Within HSE06, Li substituting for Ti in ZrTiTe4 [P2/m] (1 in 4) (remark: doubtful: it includes the strain energy of another functional's geometry) is found to have an energy of substitution of 2.15 eV.
Within SevenNet-0 (machine-learned potential), Pd substituting for Ir (site 1 of 2) in Y2Ir4RhB4 [Fmmm] (1 in 12) is found to have an energy of substitution of 0.14 eV.
A substitutional cadmium impurity at the niobium site (Cd<sub>Nb</sub>) in NbS [P-3m1] (1/18 substitution) was studied in r2SCAN, where its energy of substitution equals 1.91 eV.
Within optB88-vdW, a substitutional lutetium impurity at the tantalum site (Lu<sub>Ta</sub>) in TaMoN [P4/nmm] (1/8 substitution) (remark: doubtful: it includes the strain energy of another functional's geometry) is found to have an energy of substitution of -1.05 eV.
Within PET-MAD-S 1.6 (machine-learned potential), a substitutional calcium impurity at the magnesium site (Ca<sub>Mg</sub>) (4-fold site) in Mg<sub>3</sub>Nb<sub>6</sub>O<sub>11</sub> [P-3m1] (1/6 substitution) is found to have an energy of substitution of -0.51 eV.
A substitutional hydrogen impurity at the oxygen site (H<sub>O</sub>) (site 1 of 2) in paramontroseite VO<sub>2</sub> (1/16 substitution) was studied in r2SCAN, where its energy of substitution equals 3.69 eV.
Within MACE-MPA-0 (machine-learned potential), a substitutional palladium impurity at the lutetium site (Pd<sub>Lu</sub>) in M-type LuTaO<sub>4</sub> (1/4 substitution) is found to have an energy of substitution of 10.37 eV.
A substitutional zinc impurity at the aluminum site (Zn<sub>Al</sub>) in Pt<sub>2</sub>Al [Pnma] (1/8 substitution) was studied in r²SCAN+rVV10 (remark: doubtful: it includes the strain energy of another functional's geometry), where its energy of substitution equals 1.29 eV.
Within r²SCAN+rVV10, Sb substituting for Y in YB6 [Pm-3m] (1 in 8) is found to have an energy of substitution of 7.34 eV.
A substitutional antimony impurity at the arsenic site (Sb<sub>As</sub>) (8-fold site) in Ta<sub>2</sub>As<sub>3</sub>P [C2/m] (1/18 substitution) was studied in HSE06, where its energy of substitution equals 0.96 eV.
Within GAM, a substitutional antimony impurity at the tin site (Sb<sub>Sn</sub>) (site 1 of 2) in HfSn<sub>2</sub>Pt<sub>2</sub>S<sub>10</sub> [P3m1] (1/6 substitution) (remark: doubtful: it includes the strain energy of another functional's geometry) is found to have an energy of substitution of 1.01 eV.
Ag substituting for Mg (site 2 of 5) in Mg15Sb [P-6m2] (1 in 45) was studied in HSE06 (remark: doubtful: it includes the strain energy of another functional's geometry), where its energy of substitution equals -0.40 eV.
A substitutional lead impurity at the gallium site (Pb<sub>Ga</sub>) in Na<sub>3</sub>GaF<sub>6</sub> [R-3] (1/4 substitution) was studied in r²SCAN+rVV10, where its energy of substitution equals 4.33 eV.
Within HSE06, a substitutional tantalum impurity at the germanium site (Ta<sub>Ge</sub>) (site 2 of 2) in hexagonal FeGe (1/18 substitution) (remark: doubtful: it includes the strain energy of another functional's geometry) is found to have an energy of substitution of 0.93 eV.
A substitutional bromine impurity at the selenium site (Br<sub>Se</sub>) (site 5 of 7) in Hf<sub>3</sub>ZrSe<sub>7</sub>Te [P3m1] (1/21 substitution) was studied in revTPSS (remark: doubtful: it includes the strain energy of another functional's geometry), where its energy of substitution equals 0.03 eV.
Within WC, a substitutional magnesium impurity at the beryllium site (Mg<sub>Be</sub>) in Sr<sub>3</sub>BeN<sub>2</sub>O [P4/mmm] (1/4 substitution) (remark: doubtful: it includes the strain energy of another functional's geometry) is found to have an energy of substitution of 2.13 eV.
A substitutional niobium impurity at the tantalum site (Nb<sub>Ta</sub>) (site 3 of 3) in HfTa<sub>3</sub>C<sub>3</sub> [R3m] (1/12 substitution) was studied in HSE06, where its energy of substitution equals 0.09 eV.
Within PBEsol, Fe substituting for Cr in Hf2CrN3 [P-3m1] (1 in 8) is found to have an energy of substitution of 1.03 eV.
Within PBEsol, a substitutional zinc impurity at the copper site (Zn<sub>Cu</sub>) (next to 4 Cu, 4 Mg and 4 Pd) in Mg<sub>2</sub>Pd<sub>3</sub>Cu<sub>3</sub> [Pmmm] (1/12 substitution) is found to have an energy of substitution of -0.34 eV.
A substitutional tin impurity at the antimony site (Sn<sub>Sb</sub>) in Al<sub>4</sub>As<sub>3</sub>Sb [Amm2] (1/4 substitution) was studied in LDA (remark: doubtful: it includes the strain energy of another functional's geometry), where its energy of substitution equals 1.12 eV.
A substitutional sodium impurity at the silicon site (Na<sub>Si</sub>) in Y<sub>5</sub>Si<sub>3</sub> [P6<sub>3</sub>/mcm] (1/12 substitution) was studied in PBEsol, where its energy of substitution equals 3.70 eV.
Within rMS-RPBEl, a substitutional boron impurity at the germanium site (B<sub>Ge</sub>) in GeAs<sub>2</sub>Te<sub>4</sub> [R-3m] (1/4 substitution) (remark: doubtful: it includes the strain energy of another functional's geometry) is found to have an energy of substitution of 2.54 eV.
A substitutional lanthanum impurity at the barium site (La<sub>Ba</sub>) in Ba<sub>2</sub>Cu<sub>6</sub>P<sub>3</sub> [P-62m] (1/6 substitution) was studied in HSE06, where its energy of substitution equals -0.13 eV.
A substitutional copper impurity at the gold site (Cu<sub>Au</sub>) (site 2 of 2) in SrAuAs [P-6m2] (1/12 substitution) was studied in HSE06, where its energy of substitution equals 0.24 eV.